Calculated properties

Within harmonic transition-state theory on RPBE//rev-vdW-DF2, the reaction RhCp(CO)2* → Rh(cyclo[CCHCHCHCH])(CO)2* + H* on Rh(111) precovered with 10.2 O per nm² (1.57 nm² cell) (remark: may be too fast, as any rise to the separated fragments isn't counted; the reactant is unbound in this method, so this means little) is found to have a log₁₀ of the forward rate constant kf (s⁻¹) at 200 °C of -7.0, a log₁₀ of the forward rate constant kf (s⁻¹) at 300 °C of -3.6 and a log₁₀ of the forward rate constant kf (s⁻¹) at 400 °C of -1.1.
An In atom (bonded to 6 O at 2.10 to 2.41 Å) in amorphous In-Ga-Zn oxide (In:Ga:Zn = 2:2:1) (defect-free, quenched sample 8) was studied in DFT (r2SCAN) (remark: such values missed their lab check, which had only other elements; a learned potential made the glass; the sign means little, as η is near 1), where its QCC C_Q for In-115 equals -138 MHz and its ηQ equals 0.97.
Within r2SCAN-D4//ωB97X-D3(BJ), the gas-phase dissociative electron attachment e⁻ + 1,3,5-C6H3F3 → C6H2F3 (SMILES Fc1[c]c(F)cc(F)c1) + H⁻ (parent molecule: 1,3,5-trifluorobenzene) (remark: not checked against measurements) is found to have a thermodynamic threshold energy at 0 K of 4.17 eV.
A C atom (bonded to 2 H and 2 C) of intact adsorbed Si(nPr)(OMe)3 on clean Cu(111) (coverage 0.67 per nm²) was studied in r2SCAN ΔSCF on r2SCAN+rVV10 geometries (remark: not checked against measurements), where its core-level C 1s binding-energy shift (relative to C bonded to 2 H and 2 C in gaseous Si(nPr)(OMe)3, after adding the adsorbate-free surface's work function) equals -0.77 eV, its initial-state part of the C 1s shift (relative to C bonded to 2 H and 2 C in gaseous Si(nPr)(OMe)3, after adding the adsorbate-free surface's work function) equals 1.07 eV and its final-state (screening) part of the C 1s shift (relative to C bonded to 2 H and 2 C in gaseous Si(nPr)(OMe)3, after adding the adsorbate-free surface's work function) equals -1.84 eV.
Within r2SCAN+rVV10, SiCl4 adsorbed on the clean Ni(111) surface (coverage 1.20 per nm², intact) (remark: at best metastable, as a reacted form is lower in r2SCAN+rVV10) is found to have a shortest nonbonded distance from Cl of the adsorbed species to Ni of the substrate surface of 3.08 angstrom and a largest change in Si-Cl bond length on adsorption of 0.005 angstrom.
Within optB86b-vdW, a parallel bilayer of BN in Ab Ab stacking (under a vertical pressure of 2 GPa, sites lettered from the bottom, anions in capitals) (remark: not checked against measurements; sensitive to the choice of valence shells) is found to have an energy (enthalpy) relative to Ab Bc stacking of 45.59 meV per unit cell and an interlayer separation measured between the facing planes of atoms of 3.375 angstrom.
layered hexagonal ZnO doped with 25 cat% Cd, held flat (stress-free, one quasi-random Zn36Cd12O48 cell) was studied in r2SCAN+rVV10, where its cell volume normalized per cation site equals 24.29 Å^3 and its c/a axial ratio equals 1.297.
the gas-phase dissociative electron attachment e⁻ + ZnMe(NHtBu) → ZnMe⁻ + NHtBu was studied in ωB97M-V//ωB97X-D3(BJ) (remark: not checked against measurements), where its thermodynamic threshold energy at 0 K equals 2.57 eV.
Within DFT (r2SCAN), polar o-ZrO2 with 12.5% of the cations replaced by Y and 3.12% of the O sites left vacant as compensation ((001) film at +2% biaxial strain, one quasi-random Zr28Y4O62 cell, single domain, axis 1 the long one and 3 along the polarization as counted from fluorite) (remark: not checked against measurements; a more distorted form of the stress-free polar phase is lower) is found to have an elastic tensor component C11 of 235 GPa, an elastic tensor component C22 of 323 GPa, an elastic tensor component C33 of 334 GPa, an elastic tensor component C23 of 106 GPa, an elastic tensor component C13 of 74 GPa and an elastic tensor component C12 of 71 GPa.
Within r2SCAN+rVV10, polar o-HfO2 with 6.25% of the cations replaced by Y and 1.56% of the O sites left vacant as compensation ((111) film at +2% biaxial strain, one quasi-random Hf30Y2O63 cell, single domain, axis 1 the long one and 3 along the polarization as counted from fluorite) (remark: not checked against measurements) is found to have an elastic tensor component C44 of 83 GPa, an elastic tensor component C55 of 62 GPa and an elastic tensor component C66 of 106 GPa.
the ReOF3⁻ + O dissociation channel of electron attachment to an isolated ReO2F3 molecule was studied in ωB97M-V//ωB97X-D3(BJ) (remark: not checked against measurements; far from the other functionals), where its thermodynamic threshold energy at 0 K equals 2.37 eV.
An O atom (bonded to 1 In, 1 Ga and 2 Zn at 1.84 to 2.21 Å) in amorphous multicomponent oxide with In, Ga and Zn cations in a mole ratio of 4:2:3 (defect-free, quenched sample 1) was studied in r2SCAN with semicore states (remark: such values missed their lab check; a learned potential made the glass), where its ¹⁷O quadrupole coupling C_Q (eQV_zz/h) equals -2.01 MHz.
An O atom (neighbours Ga at 1.83 Å (which has 4 O), Ga at 1.89 Å (5 O), Zn at 2.16 Å (4 O); 2.3 Å from the defect) at an O vacancy holding two H (charge 0; as two H on metals; the missing O was bonded to 3 Ga; nearest metals Ga at 1.8 Å, Ga at 2.0 Å, Ga at 2.4 Å, Ga at 2.8 Å and Zn at 3.2 Å) in amorphous multicomponent oxide with In, Ga and Zn cations in a mole ratio of 1:4:1 was studied in r2SCAN ΔSCF (remark: not checked against measurements; a learned potential made the glass), where its O 1s core-level binding energy shift relative to the O average in the defect-free film equals -0.39 eV.
Within r2SCAN+rVV10, the reaction AlCl3 → AlCl2* + Cl* (dissociative adsorption) on pristine amorphous InGaZnO4 (1.16 nm² cell) (remark: one patch of a glass that a learned potential made) is found to have a ZPE correction to the activation energy relative to the adsorbed state of -0.01 eV, a vibrational zero-point contribution to the saddle-point energy relative to the reactants at infinite separation of 0.03 eV, a zero-point energy correction to the adsorption energy before reaction of 0.04 eV and a zero-point correction to the reaction energy (from the separated reactants to the product) of 0.05 eV.
Within r2SCAN+rVV10, one Cl2 molecule in H-free a-SiO_xC_y with 9 at.% C (cell composition Si42C10O64) (at one cell's lowest site, centred 3.08 Å from the nearest atom of the undisturbed glass, closest contact Cl to O 2.71 Å) (remark: not checked against measurements; the glass is a bond-switching model; for the intact gas, which may also react with the glass) is found to have an incorporation energy relative to the isolated gas species (negative if bound) of -0.65 eV and an E_sol(with ZPE) − E_sol(without ZPE) of 0.02 eV.
a single Ir adatom on Ru(0001), with a quarter layer of O in hcp hollows (2×2) (including any reaction with the surface) was studied in RPBE (remark: the same calculation in r2SCAN+rVV10 missed its lab check; it reacts with the surface, and a lower structure may well be missing), where its energy required to remove the adatom from the surface to vacuum as a free atom equals 4.19 eV.
Within r2SCAN+rVV10, a stack of MoSe2, MoSe2 and WSe2 (bottom to top) in AbA BaB AcA stacking (sites lettered from the bottom, anions in capitals, strained to a common lattice) (remark: not checked against measurements) is found to have a fraction of the CBM probability density in layer 2 from the bottom of 53 % and a fraction of the CBM probability density in layer 3 from the bottom of 6 %.
wurtzite GaN with Zn on 16.7% of the cation sites and Ti on 16.7% of the cation sites (stress-free, one quasi-random Ga32Zn8Ti8N48 cell) was studied in r2SCAN+rVV10, where its density ρ equals 5.702 g/cm³, its effective polar phonon frequency (⊥ c) equals 533 cm-1 and its effective polar phonon frequency (∥ c) equals 494 cm-1.
CF3COOH/RuAl(110), clean surface (coverage 1.00 per nm², intact) was studied in r2SCAN+rVV10, where its q_ads (Bader, net) equals -0.97 e and its Δφ upon adsorption equals -0.04 eV.
Within RPBE//rev-vdW-DF2, rock-salt ZrN [Fm-3m] (remark: not checked against measurements) is found to have a formation free energy at 200 °C including harmonic vibrational contributions, with solid Zr and N2 gas at 1 bar as reference states of -1.311 eV atom⁻¹, a formation free energy at 300 °C including harmonic vibrational contributions, with solid Zr and N2 gas at 1 bar as reference states of -1.262 eV atom⁻¹ and a formation free energy at 400 °C including harmonic vibrational contributions, with solid Zr and N2 gas at 1 bar as reference states of -1.215 eV atom⁻¹.
Within rev-vdW-DF2, the reaction CHC* → CH* + C* on Si-terminated HfSi(210) (axes b < c < a) (remark: the surface itself rearranges) is found to have a transition-state C–C bond length for the bond being broken of 2.27 angstrom, a modulus of the imaginary harmonic frequency of the transition structure on a rigid slab of 149 cm-1, a net Bader charge on the adsorbate in the activated complex of -3.11 e and a zero-point energy correction to the forward activation energy of -0.07 eV.
Ti_4 cluster on α-cristobalite SiO2(101) with 4.9 single silanols per nm² (lowest form found, unreacted with the surface) was studied in DFT (PBEsol) (remark: the same calculation in r2SCAN+rVV10 missed its lab check; may include a change of the surface itself; rests on an intact structure that is metastable against reacting with the surface), where its per-atom dissociation energy of the supported cluster into isolated adatoms equals 2.14 eV, its energy required to detach a single atom from the cluster onto the bare surface as an isolated adatom equals 3.11 eV, its energy per atom above the bulk-metal reference equals 2.34 eV, its per-atom atomisation energy of the adsorbed cluster into gas-phase atoms, leaving the clean slab equals 3.48 eV and its reaction energy for dissociation into adsorbed fragments of 2 and 2 atoms equals 1.02 eV.
Within DFT (LDA), AlN (wurtzite), Mg content 12.5% and Sn content 12.5% of cation sites (stress-free, one quasi-random Al36Mg6Sn6N48 cell, single domain) (remark: not checked against measurements) is found to have an elastic tensor component C11 of 339 GPa, an elastic tensor component C12 of 132 GPa, an elastic tensor component C13 of 107 GPa, an elastic tensor component C33 of 309 GPa and an elastic tensor component C44 of 97 GPa.
Within r2SCAN+rVV10, monoclinic HfO2, space group P21/c (clamped to the polar phase's (101) plane at 0% biaxial strain, in its own lowest orientation) (remark: not checked against measurements; the monoclinic phase is strongly distorted) is found to have an orientationally averaged ε∞ of 4.53.
wurtzite-type Al0.67Sc0.33N with lutetium substituted on 12.5% of the cation sites (stress-free, one quasi-random Al26Sc16Lu6N48 cell, single domain) was studied in r2SCAN+rVV10 (remark: not checked against measurements), where its piezoelectric coefficient e33 equals 2.98 C/m2, its piezoelectric coefficient e31 equals -0.82 C/m2, its piezoelectric coefficient e15 equals -0.20 C/m2 and its effective thin-film piezoelectric coefficient e31,f equals -3.15 C/m2.
Within DFT (PBEsol), fluorite-type NbH2 [#225] (r2SCAN structure) is found to have a ρ₀λ product (constant mean free path approximation) of 8.20 ×10⁻¹⁶ Ω m².
Within HSE06 on r2SCAN geometries, an O atom (bonded to 4 Zn; 2.90 Å from the defect) at an O vacancy (charge 0; the missing O was bonded to 1 In and 3 Zn; nearest metals In at 1.9 Å, Zn at 2.0 Å, Zn at 2.5 Å, Zn at 2.6 Å and Zn at 3.3 Å) in amorphous In-Zn-O with In:Zn = 1:2 (remark: such values missed their lab check; a learned potential made the glass; the structure isn't a minimum in HSE06; includes a lasting rearrangement of the glass; the sign means little, as η is near 1) is found to have a ¹⁷O quadrupole coupling C_Q (eQV_zz/h) of 2.17 MHz.
Within HSE06 on r2SCAN geometries, an O atom (bonded to 3 In and 1 Zn; 3.50 Å from the defect) at interstitial H (charge -1; as H on metal; nearest metals Zn at 1.7 Å, In at 2.0 Å, Zn at 2.4 Å, Zn at 3.1 Å and Ga at 3.3 Å) in amorphous multicomponent oxide with In, Ga and Zn cations in a mole ratio of 1:1:4 (remark: such values missed their lab check; a learned potential made the glass; usually not the lowest form at this charge) is found to have a ¹⁷O quadrupole coupling C_Q (eQV_zz/h) of 2.57 MHz.
*SiF3 → *SiF2 + *F over Mo(321) was studied in optB88-vdW//rev-vdW-DF2 (remark: not checked against measurements), where its energy of reaction with all species adsorbed separately equals -0.62 eV.
the argon–technetium neutral-atom pair in isolation (lowest electronic state found, spin-unrestricted) was studied in scalar-relativistic r2SCAN, where its expectation value of the S² operator with the atoms 1.2 Å apart equals 3.76, its expectation value of the S² operator with the atoms 1.3 Å apart equals 3.77, its expectation value of the S² operator with the atoms 1.4 Å apart equals 3.77, its expectation value of the S² operator with the atoms 1.5 Å apart equals 3.77, its expectation value of the S² operator with the atoms 1.6 Å apart equals 3.77 and its expectation value of the S² operator with the atoms 1.8 Å apart equals 3.77.
the first transition state in the aqueous cleavage of the Si-Si bond of Si(OH)3-SiH3 (a cluster model of silicon) by water (3 further explicit waters, in pure water, associative path; at this point: Si-O forms) was studied in B3LYP-D4/C-PCM, where its Si–Si distance to the leaving group equals 2.342 angstrom, its imag. freq. (abs. value) equals 104 cm-1, its Si-O distance (forming bond) equals 2.246 angstrom and its angle between the forming bond and the leaving-group bond equals 83 degrees.
Interstitial Ni at the threading mixed (a+c) dislocation in GaN [#186] (Burgers vector 1/3⟨11-23⟩, line along [0001], glide plane (1-100), lowest core structure found, one defect per 10.4 Å of line) was studied in HSE06 on r2SCAN geometries (remark: not checked against measurements), where its charge transition level ε(+1/0) in the bulk, relative to the VBM equals 2.35 eV.